First-principles data

When monoclinic (P21/c) Hf0.5Zr0.5O2 with Pb on 3.12% of the cation sites and compensating vacancies on 1.56% of the O sites (stress-free, one quasi-random Zr16Hf15PbO63 cell) is calculated with r2SCAN+rVV10 (remark: not checked against measurements), the mean high-frequency relative permittivity is 4.83.
When the gas-phase dissociation AlMe2(GeH3)⁺ → AlMe(GeH3) + CH3⁺ is calculated with ωB97M-V//ωB97X-D3(BJ) (remark: not checked against measurements), the D(0 K) is 4.99 eV.
We ran G0W0@r2SCAN + r2SCAN relaxation energies on interstitial Ni in zinc-blende ZnSe (F-43m) (remark: a lower state may be missing; less sure for a partly filled d or f shell; the host's gap may be too narrow; not converged with the cell's size; not checked against measurements) and found that its donor level (+/0) above E$_v$ is 1.86 eV.
When Ru(CH$_2$CHCCH$_2$) on Ru(10$\bar{1}$5) is calculated with optB88-vdW//rev-vdW-DF2 (remark: the same calculation in rev-vdW-DF2 missed its lab check), the formation energy, ΔE$_{form}$, using solid Ru, CH$_4$ gas and H$_2$ gas as references is 3.00 eV.
When dissociation of adsorbed CH$_3$CHCH$_3$ into CH$_3$CCH$_3$* and H* on Al-terminated Al$_3$Ti(110) is calculated with RPBE//rev-vdW-DF2, the forward activation barrier from the adsorbed reactant is 1.76 eV.
When an O vacancy (charge +1; the missing O was bonded to 2 Ga and 2 Zn; nearest metals Ga at 2.0 Å, Ga at 2.1 Å, Zn at 2.5 Å, Zn at 2.7 Å and Ga at 3.1 Å) in amorphous gallium-zinc oxide (5:1 Ga:Zn) is calculated with HSE06 on r2SCAN geometries (remark: not checked against measurements; a learned potential made the glass; this form is never the stable one in HSE06), the standard deviation of the complete electron paramagnetic resonance line shape from hyperfine coupling to indium, gallium and hydrogen nuclei is 164.6 mT, the RMS field spread σ$_B$ of the whole In, Ga and H EPR hyperfine pattern about its center of gravity (largest single-nucleus contribution excluded) is 7.9 mT and the spin participation number divided by the number of atoms in the cell (N ≈ 170) is 0.025.
When the reaction C3H9Si* + H2 → C3H10Si + H* at a full inhibitor layer of (dimethylamino)trimethylsilane (bound by SiMe3(NMe2) → SiC3H9* + C2H6N*; 1.3 per nm²) on bare C54 TiSi$_2$(001) surface (10 Pa gas pressure, 1.57 nm² cell) is calculated with transition-state theory on r2SCAN+rVV10 (remark: this method missed its lab check on layers' densities and losses; a higher saddle may lie on the way; the slab has a lower form), the log10 of the net rate per site in s⁻¹ at 150 °C, ignoring competing reactions is -0.3, the log10 of the net rate per site in s⁻¹ at 250 °C, ignoring competing reactions is 0.2, the log10 of the net rate per site in s⁻¹ at 350 °C, ignoring competing reactions is 0.6 and the log10 of the net rate per site in s⁻¹ at 450 °C, ignoring competing reactions is 0.8.
When a restructured bare (010)-oriented beta-Ga$_2$O$_3$ surface after exchanging 5.1 × 10¹⁴ O atoms/cm² for 2 F apiece (1.37 nm² supercell) is calculated with r2SCAN+rVV10 (remark: a rebuilt layer, which a real surface needn't reach; from a provisional projection), the bond-averaged F-Ga ICOHP for added F atoms with Ga coordination number 2 is -4.70 eV and the mean fluorine–gallium bond order (ICOBI) for added fluorine bound to 2 Ga is 0.40.
We ran HSE06 ΔSCF on r2SCAN geometries on an O atom (neighbours Ga at 1.86 Å (which has 4 O), Zn at 2.02 Å (4 O), Zn at 2.04 Å (4 O), In at 2.20 Å (5 O)) in amorphous indium gallium zinc oxide with an atomic ratio of In:Ga:Zn = 2:1:3 (non-defective cell, melt-quench realization 2) (remark: not checked against measurements; a learned potential made the glass) and found that its O 1s core-level binding energy shift relative to the O average in the defect-free film is 0.77 eV.
When gaseous Co(allyl)(CO) (name: (allyl)(carbonyl)cobalt) is calculated with r2SCAN-D4//ωB97X-D3(BJ) (remark: the singlet is spin-contaminated, so the true gap is probably about twice this), the relative electronic energy of the singlet (triplet = 0) is 0.35 eV.
We ran DFT (PBEsol) on Cu in an interstitial position in wurtzite GaN (q = +1) and found that its on-site IFC of Cu (softest axis) is 6.6 eV/Å², its on-site force constant of Cu along the intermediate principal axis is 11.3 eV/Å² and its on-site IFC of Cu (stiffest axis) is 11.3 eV/Å².
When a slab model of the orthorhombic Pbcn ZrO$_2$ (011) surface (free-standing, 7 cation layers) (indexed with a = 5.0 Å, b = 5.6 Å, c = 5.2 Å, no adsorbates) is calculated with r2SCAN+rVV10 (remark: not checked against measurements; the Pbcn crystal isn't quite a minimum; the film left that phase as it relaxed, and what it became depends on the search), the ⟨M–O⟩ bond length of 2-coordinated surface O atoms is 2.01 Å, the ⟨q$_{Bader}$⟩ of surface O_2c is -1.27 e, the ⟨M–O⟩ bond length of 3-coordinated surface O atoms is 2.09 Å and the ⟨q$_{Bader}$⟩ of surface O_3c is -1.31 e.
When an In atom (bonded to 5 O; 3.22 Å from the defect) at interstitial H (charge -1; as H on metal; nearest metals Zn at 1.6 Å, Zn at 2.0 Å, Ga at 2.5 Å, In at 3.2 Å and In at 3.2 Å) in amorphous indium gallium zinc oxide with an atomic ratio of In:Ga:Zn = 4:2:3 is calculated with r2SCAN meta-GGA (remark: not checked against measurements; a learned potential made the glass; usually not the lowest form at this charge; without the cell's charged background, about 0.2 eV higher per unit of positive charge; with the core hole its sign may differ), the initial-state In 1s core-level binding energy shift relative to the In average in the defect-free film is -0.09 eV and the initial-state contribution to the In 1s binding energy shift, referenced to the same atom with no defect present is 0.02 eV.
When a Cl atom (in Cl3Ti; bonded to Ti, and to Mo of the surface) of the adsorbed product of the step TiCl4 → TiCl3* + Cl* on Mo(110) slab with a p(2×1) array of O adatoms in threefold-coordinated hollows (½ monolayer) (coverage 0.89 × 10¹⁴ cm⁻²) is calculated with RPBE ΔSCF on r2SCAN+rVV10 geometries (remark: not checked against measurements; the product may have lower forms), the Cl 2p3/2 binding energy plus the adsorbate-free surface's work function minus the 2p3/2 binding energy of Cl bonded to Ti in gaseous TiCl$_4$ is -2.23 eV.
We ran DFT (PBEsol) on rutile TiO2 with 1 Al for Ti and 1 Ta for Ti in 8 formula units (lowest arrangement found, (001) film at -2% biaxial strain, space group Cm) (remark: not checked against measurements) and found that its lowest optical phonon frequency at q = 0 (24-atom cell, no non-analytic correction) is 36 1/cm and its frequency of the hardest optical Γ mode in the 24-atom cell with no LO-TO correction is 871 1/cm.
When an In atom (neighbours O at 2.07, 2.10, 2.14, 2.22 and 2.24 Å; nearest metal Zn at 3.17 Å; 4.54 Å from the defect) at an O vacancy (charge +1; the missing O was bonded to 2 In and 1 Ga; nearest metals Ga at 1.8 Å, In at 2.3 Å, In at 2.6 Å, Zn at 2.7 Å and Ga at 3.1 Å) in underdense amorphous InGaZnO$_4$ of density 4.75 g/cm³ is calculated with LAK on r2SCAN geometries (remark: not checked against measurements; a learned potential made the glass; the isotropic part lacks core polarization; this form is never the stable one in HSE06), the A$_{iso}$(¹¹⁵In) is 69.1 MHz, the principal hyperfine parameter A$_{ii}$ of ¹¹⁵In (smallest in magnitude) is 67.5 MHz, the middle eigenvalue of the In-115 hyperfine matrix (ordered by magnitude) is 68.0 MHz and the ¹¹⁵In A-tensor principal value (largest by absolute value) is 71.9 MHz.
When the dissociation of adsorbed C$_2$H$_6$ into adsorbed C$_2$H$_5$ and H on the Al/Ni-terminated NiAl(110) surface is calculated with harmonic transition-state theory on RPBE//rev-vdW-DF2, the log10 of the site-normalized backward rate constant in s⁻¹ at unit coverages, 300 °C is 7.1 and the log10 of the reaction probability per incident gas molecule at 300 °C is -16.8.
When a single Mg-for-Al substitution 4.9 Å under the mixed Al–Sc termination of Al$_3$Sc(111) is calculated with RPBE on rescaled rev-vdW-DF2 geometries (remark: the same calculation in rev-vdW-DF2 missed its lab check on pure metals), the energy to replace one aluminum atom with magnesium using the elemental solids as reservoirs is 0.57 eV.
We ran ωB97M(2) with measured sublimation enthalpies on the reaction IrH(PF3)4(g) + 1/16 chd(g) → Ir(s) + 4 PF3(g) + 3/8 CH4(g) (chd: 1,3-cyclohexadiene) (remark: the same calculation in ωB97M-V missed its lab check) and found that its enthalpy change of the reaction at 298 K is 2.70 eV.
We ran PBE0-D3(BJ) on the gas-phase reaction Rh(iPr-amd)(CO)2 + H2 → RhH(CO)2 + HiPr-amd (iPr-amd: N,N'-diisopropylacetamidinato) (remark: not checked against measurements; the saddle lies below the separated products; oxidative addition wasn't searched) and found that its enthalpy of activation at 298 K (one step, relative to separated reactants) is 75.4 kJ mol⁻¹ and its activation entropy ΔS‡ at 298 K and 1 bar, elementary step, referenced to the isolated reactants is -130 J/(mol K).
We ran r2SCAN on HSE06 geometries on a complex of a Ge vacancy and F in an interstitial position in Ge-I (at the measured lattice, charge -2, spin 1/2, about C1 symmetry, nucleus: Ge with 4 Ge at 2.46 to 2.52 Å, 2.52 Å from the atom with the most spin) (remark: probably depends on the cell's size; sensitive to the k-mesh) and found that its net spin within the atom's Voronoi cell is 0.055 electrons.
We ran ωB97M-V//ωB97X-D3(BJ) on the gas-phase dissociative electron attachment e⁻ + IrCp(C2Me2)(CO) → IrCp(C2Me2)⁻ + CO (C2Me2: 2-butyne) (remark: not checked against measurements; far from the other functionals) and found that its E$_{th}$ (thermochemical, 0 K) is 0.98 eV.
We ran PBE0-D3(BJ) on gaseous Hf(NMe2)3(OCH2CF3) and found that its interatomic distance between the central hafnium atom and the nitrogen atom of the ligand is 2.020 Å, its interatomic distance between the central hafnium atom and the oxygen atom of the ligand is 1.960 Å, its IAO charge on the central Hf is 1.41 e and its q$_{Bader}$(Hf), central atom is 2.50 e.
We ran r2SCAN + Boltzmann transport with a constant mean free path on SrHg3 (P63/mmc) (r2SCAN structure) (remark: this method missed its lab check; a component's sign depends on the scattering that is assumed) and found that its ordinary R$_H$ at 295 K (H ∥ a, low-field limit, negative if electron-like) is -3.36 ×10⁻¹⁰ m³/C, its R$_H$ (ordinary, B → 0, B ∥ c, T = 295 K, negative if electron-like) is 1.79 ×10⁻¹⁰ m³/C and its direction-averaged initial slope dρ_H/dB of the ordinary Hall resistivity at 295 K (negative if electron-like) is -1.64 ×10⁻¹⁰ m³/C.